DFT results

ZnIn₂GeN₄ (#121) was studied in r²SCAN, where its magnetic moment equals 0.00 μB per atom. Within a search for surface states (r2SCAN), InP₃O₉ (#2) (remark: may differ on a face or cut of like energy) is found to have a calculated portion of the bandgap spanned by surface states of 3.07 eV, a calculated extent of occupied surface states into the band gap of 1.65 eV and a calculated energy depth to which empty surface states extend into the bandgap of 1.42 eV. Within r2SCAN+rVV10, the (11-20) surface of MgBe4Te5 (P3m1) is found to have an E_vac − E_VBM of 5.49 eV. Within r²SCAN, Ruddlesden–Popper NaNdTiO₄ (#129) is found to have a theoretical density of 5.14 g cm⁻³ and an energy relative to the most stable decomposition products of -2 meV per atom. Within the study of adsorption in BEEF-vdW (on RPBE's structures), MoP (101̄1) (#187) is found to have a BEEF-vdW ensemble spread of the O* binding energy of 0.17 eV, a BEEF-vdW ensemble spread of the N* binding energy of 0.20 eV and a Bayesian error estimate (BEEF-vdW) for the difference in nitrogen and oxygen adsorption energies of 0.17 eV. Zr₄C₂O (#12) was studied in r²SCAN, where its average volume per atom equals 14.5 Å³/atom. Within r2SCAN+rVV10, HgCd₂Te₃ (#9) is found to have a theoretical density of 6.45 g cm⁻³, an energy relative to the most stable decomposition products of 4 meV per atom and a cohesion energy of 2.20 eV per atom. AgZn₂GaS₄ (#82) was studied in r²SCAN, where its modulus of rigidity (G) equals 28 GPa and its E equals 75 GPa. Within r²SCAN, Ti₅Sn (#65) is found to have a theoretical density of 5.52 g cm⁻³, an energy relative to the most stable decomposition products of 19 meV per atom, a cohesion energy of 4.66 eV per atom and a DOS at E_F of 0.60 per eV per atom. MgZn₄O₅ (#36) was studied in the study of doping limits (r2SCAN, against HSE06's band edges), where its Fermi-level limit for hole doping, measured upward from the top of the valence band equals 0.14 eV, its n-type doping limit below the conduction band minimum equals -1.51 eV and its doping limit (lesser of n-type and p-type) equals -1.51 eV. CaI₂ (#164) was studied in HSE06+D3, where its average volume per atom equals 38.1 Å³/atom. Within HSE, hexagonal InGaO₃ is found to have a magnetic moment of 0.00 μB per atom. Within the study of a defect (r2SCAN, against HSE06's band edges), a Sb dopant on a Si site in TiSiO₄ (#216) is found to have a defect formation energy E_f (E_F at midgap, most favorable chemical potentials) of 1.71 eV. Cd₂TiO₄ (#227) was studied in HSE, where its calculated minimum direct band gap equals 3.93 eV. Within r²SCAN, CdZn₂S₃ (#36) is found to have an optical dielectric constant calculated with r2SCAN of 5.42. The (210) surface of Zn5Se4S (I-4) was studied in r²SCAN (remark: on (210), next to S and Zn), where its dissociative adsorption barrier of gas-phase H₂ (r2SCAN) equals 1.255 eV, its dissociation barrier of adsorbed H₂ (r2SCAN) equals 1.31 eV, its E_TS(H₂ dissociation, r²SCAN) equals 1.25 eV and its E_ads(dissociated H₂, adjacent fragments, r2SCAN) equals 1.02 eV.